| compound | symmetry | system | method | remark | result |
|---|---|---|---|---|---|
| orthorhombic SnSiGe2 | No. 26 | neutral germanium antisite on the silicon site (GeSi) (site 2 of 2), 32-atom cell | r²SCAN | - | calculated gap between filled and empty levels 0.000 eV |
| keatite (SiO2) | - | arsenic at the silicon position (AsSi) (site 1 of 2), 1 in 12 | DD-PBE0 | - | calculated gap between filled and empty levels 5.257 eV; net spin moment of the cell 1 μB; largest spin moment on one atom 0.242 μB |
| stannite-type Cu2ZnGeSe4 | - | antimony at the selenium position (SbSe), 1 in 16 | HSE06 | - | calculated gap between filled and empty levels 0.000 eV |
| orthorhombic BaV2O6 | No. 21 | phosphorus at the oxygen position (P_O) (site 1 of 5), 1 in 18 | DD-RSH-CAM | - | calculated gap between filled and empty levels 2.747 eV; net spin moment of the cell 1 μB; largest spin moment on one atom 0.499 μB |
| orthorhombic SiGe | No. 38 | neutral interstitial germanium (Ge_i), under +1.5% of biaxial strain in the (10-10) plane, 32-atom cell | HSE06 | - | calculated gap between filled and empty levels 0.161 eV |
| hexagonal Ta5Nb2N7 | No. 187 | tungsten at the niobium position (WNb), 16.7% W | PBEsol | - | calculated gap between filled and empty levels 0.000 eV |
| IrN2 | P21/c | Ge substituting for N (site 2 of 2), 1 in 32 | LDA | - | calculated gap between filled and empty levels 0.000 eV |
| trigonal TlHgInCl6 | No. 149 | neutral interstitial indium (In_i), 27-atom cell | DD-RSH-CAM | - | calculated gap between filled and empty levels 1.879 eV; net spin moment of the cell 1 μB; largest spin moment on one atom 0.405 μB |
| hexagonal CaP | No. 189 | tellurium at the phosphorus position (TeP) (site 1 of 2), 1 in 18 | PBEsol | - | calculated gap between filled and empty levels 0.000 eV |
| monoclinic SrVO3 | No. 11 | antimony at the vanadium position (Sb_V), 1 in 6 | HSE06 | - | calculated gap between filled and empty levels 1.536 eV; net spin moment of the cell 4 μB; largest spin moment on one atom 0.794 μB |
| MgCdI4 | R-3m | In substituting for Cd, 1 in 4 | DSH | - | calculated gap between filled and empty levels 0.000 eV |
| hexagonal SrAuAs | No. 194 | - | LDA | - | calculated gap between filled and empty levels 0.000 eV |
| rhombohedral Ga4NP3 | No. 160 | - | rMS-RPBEl | - | calculated gap between filled and empty levels 0.000 eV |
| Hg3Zn3SeTe5 | Pm | Cd substituting for Hg (site 2 of 3), 1 in 6 | PBEsol | - | calculated gap between filled and empty levels 0.000 eV |
| InGa3PSb3 | Amm2 | - | optB86b-vdW | - | calculated gap between filled and empty levels 0.000 eV |
| monoclinic Cs2UO2Cl4 | No. 12 | nitrogen at the oxygen position (NO), 25% N | HSE06 | - | calculated gap between filled and empty levels 2.003 eV; net spin moment of the cell 1 μB; largest spin moment on one atom 0.588 μB |
| Ba2HgS3 | Pnma | P substituting for S (site 3 of 3), 8.33% P | HLE17 | - | calculated gap between filled and empty levels 0.501 eV |
| RbTlS2O8 | R32 | Se substituting for S, 1 in 8 | PBEsol+D3 | - | calculated gap between filled and empty levels 2.067 eV |
| NaInTiF6 | P312 | O substituting for F, 1 in 18 | PBEsol | - | calculated gap between filled and empty levels 0.398 eV |
| delafossite AgInO2 | R-3m | Al substituting for Ag, 1 in 16 | LDA | doubtful | calculated gap between filled and empty levels 0.000 eV |
| V2O5 | P21/c | N substituting for O (site 3 of 3), 10% N | r2SCAN0 | - | calculated gap between filled and empty levels 3.033 eV; net spin moment of the cell 1 μB; largest spin moment on one atom 0.694 μB |
| orthorhombic Cu2CdSnS2Se2 | No. 42 | tellurium at the selenium position (TeSe), 1 in 8 | HSE06 | - | calculated gap between filled and empty levels 0.838 eV |
| monoclinic Hf3ZrS5Te3 | No. 6 | iodine at the tellurium position (ITe) (next to 2 Hf and 1 Zr), 1 in 6 | rVV10 | - | calculated gap between filled and empty levels 0.000 eV |
| orthorhombic Mg2GaPN4 | No. 31 | copper at the magnesium position (CuMg), 12.5% Cu | HSE06 | - | calculated gap between filled and empty levels 2.098 eV; net spin moment of the cell 1 μB; largest spin moment on one atom 0.601 μB |